DFT results

Ba2SrCaNb4O12 (I4/mmm); DFT-PBEsol; density of states within about 0.4 eV of the Fermi level 0.241 states/eV per atom; energy of mixing from BaSrNb2O6 and BaCaNb2O6 in the P4/mmm structure 0.443 meV/atom
Cd2HgS3 (I-4m2); DFT (r2SCAN); lattice constant a 4.177 Å; lattice constant c 17.66 Å
WSiC₂ (P3m1); DFT (r2SCAN); density of states within about 0.2 eV of the Fermi level 0.259 states/eV per atom; mean Fermi velocity 4.763 10⁵ m/s
MnCdS₂(112̄0) slab (R3m), d_slab = 6.1 Å; DFT-PBE (remark: not the ground state); mean distance to the nearest neighbour 2.395 Å; distance between the film's outermost nuclei 4.447 Å; shortest distance between two atoms 2.327 Å
CoTa₂O₆ (cobalt tantalate) (P4₂/mnm), neutral vacancy on the O sublattice (site 1 of 2), cell size N_atoms = 36; DFT (r2SCAN); mean outward shift of the defect site's first shell of neighbours 0.081 Å; largest shift of a host atom 0.278 Å
GeSi2O6 (C2), In substituting for Ge, 1 in 4; DFT-PBEsol; net spin moment of the cell 1 μB; largest spin moment on one atom 0.122 μB
ordered Hf₀.₄Ti₀.₆N (Immm); DFT (r2SCAN); density of states within about 0.4 eV of the Fermi level 0.385 states/eV per atom
ordered MoS₀.₅Te₁.₅ (P3m1), Sb-on-Te substitution (site 2 of 3), 1 of 12 replaced; SCAN (remark: doubtful: it includes the strain energy of another functional's geometry); substitution energy 1.16 eV
Si₆CGe₅ (Cm), Ga-on-Si substitution (site 3 of 6), 1 of 18 replaced; DFT-PBE; density of states within about 0.4 eV of the Fermi level 0.107 states/eV per atom
BiAsSb2Se3Te3 (Pm); hybrid DFT (HSE06) (remark: doubtful: it includes the strain energy of another functional's geometry); energy of mixing from Bi2Sb2Se3Te3 and As2Sb2Se3Te3 in the Cm structure -0.531 meV/atom
CrB-type calcium monosilicide(001) slab (Cmcm), d_slab = 7.8 Å; DFT-PBE; work function 3.43 eV
VSe₂ (vanadium diselenide) (P3̄m1), two-dimensional crystal, N = 4 layers; rev-vdW-DF2 (remark: not the ground state); density of states within about 0.2 eV of the Fermi level 0.740 states/eV per atom; spin polarisation near the Fermi level 0.28 %; largest spin moment on one atom 0.268 μB
CdI2-type FeBr2 (P-3m1), sheet, 1 layer; DFT (r2SCAN); work function 5.22 eV
In₂CS (P3m1), Ti-on-In substitution (4-fold site), at a (0001) biaxial strain of +1% (ordered structure's axes), site fraction 1/18; DFT-PBEsol; largest spin moment on one atom 0.434 μB
SrMgF₄ (strontium magnesium fluoride) (Cmc2₁), (010) surface, d_slab = 7.4 Å; DFT-PBE; surface energy 0.34 J/m²
ordered Ta₀.₅Nb₀.₅N (Imm2), B-on-N substitution (next to 4 Nb and 2 Ta), 5% B doping; r2SCAN+SOC (remark: doubtful); density of states within about 0.4 eV of the Fermi level 0.204 states/eV per atom
CrB4 (Immm); DFT-PBE; density of states within about 0.2 eV of the Fermi level 0.102 states/eV per atom
Pb2HfZrO6 (R3m), neutral Hf-on-Pb antisite (site 1 of 2), 30-atom cell, from the pure elements; SevenNet-l3i5+D3(BJ) (machine-learned potential); formation energy 0.01 eV
Hf₃SSe₃Te₂ (Cm); PBE+D3(BJ); lattice constant a 19.50 Å; lattice constant b 3.715 Å; lattice constant c 6.339 Å; density 7.672 g/cm³; mean distance to the nearest neighbour 2.656 Å; β of the conventional cell 93.01 °
NbTiGeSi₃(100) slab (C2), d_slab = 4.2 Å; SevenNet-l3i5 (machine-learned potential); surface energy 1.50 J/m²
In₂S₂Se(100) slab (C2), d_slab = 9.9 Å; DFT-PBE; mean distance to the nearest neighbour 2.545 Å; distance between the film's outermost nuclei 8.251 Å; shortest distance between two atoms 2.490 Å
TlGeF₃, two-dimensional crystal; DFT-PBEsol; calculated widest gap near the Fermi level 4.244 eV; calculated gap between filled and empty levels 4.244 eV
B1 lutetium monosulfide(001) slab, d_slab = 10.6 Å; DFT-PBE; work function 2.31 eV
Bi2Br3I3 (Cm), sheet, 1 layer; r2SCAN+rVV10 (remark: doubtful); electron affinity 3.89 eV